{"compound": "Al₂O₃ covered by crystalline V₃YN₄, interfacial oxygen 7 nm⁻²", "method": "DFT-r2SCAN", "remark": "a learned potential made the glass; this method failed its lab check", "effective metal work function [eV]": 5.523}
{"compound": "WRh₃ contact to AlGaN₂ (0001)", "method": "DFT-r2SCAN", "areal energy density of the interface [J/m2]": 1.42}
{"compound": "amorphous Hf0.6Ta0.4O2.2 on GaN", "method": "DFT-r2SCAN", "remark": "a learned potential made the glass", "dielectric layer mass density [g cm⁻³]": 7.970, "optical permittivity of the dielectric": 3.970}
{"compound": "tetragonal HgCdTe₂ (100) [zincblende (110)]/cubic LiZnP (110) interface", "method": "r2SCAN+rVV10", "work of separation W_sep [J/m2]": 0.43, "closest atomic contact across the interface [angstrom]": 2.53, "interfacial dipole energy [eV]": 0.63}